Simulation summary

## Mg2SnSiO6 [R3]
DFT-PBE results
lattice parameter along the a axis: 5.086 Å
c: 13.78 Å
mass per unit volume: 4.702 g/cm³
mean nearest-neighbour distance: 1.898 Å
shortest Mg–neighbor distance in the first coordination shell: 2.019 Å
longest Mg–X distance (X = first-shell neighbor): 2.251 Å